Calculated properties

Q: What does PBE give for a sheet of AlTaSe2Te2 (+3% uniaxial strain along a shortest lattice vector, other dimensions held)?
A: The 2D uniaxial stress σ (positive in tension) is 1.608 N/m.

Q: What does PBE give for a 2D sheet of ZrSnSSe3 (uniaxial Δa/a0 = +3.6%, with a the shortest lattice vector)?
A: The 2D uniaxial stress σ (positive in tension) is 1.393 N/m.

Task: estimate the PBE+D3(BJ)+U result for a 2D sheet of CuSnO2 (uniaxial Δa/a0 = +2%, with a the shortest lattice vector).
Answer: 2D uniaxial stress σ (positive in tension) 1.006 N/m

Task: estimate the LDA result for a 2D sheet of HfZrSn2Se8 (uniaxial Δa/a0 = -1.2%, with a the shortest lattice vector).
Answer: 2D uniaxial stress σ (positive in tension) -0.051 N/m

Task: estimate the rev-vdW-DF2 result for a 2D sheet of PbO (uniaxial Δa/a0 = +2%, with a the shortest lattice vector) (remark: doubtful: the result may have an error that comes from the set-up or the analysis).
Answer: 2D uniaxial stress σ (positive in tension) 0.834 N/m

Task: estimate the LDA result for a 2D sheet of TiSnSSe3 (uniaxial Δa/a0 = +2%, with a the shortest lattice vector).
Answer: 2D uniaxial stress σ (positive in tension) 0.572 N/m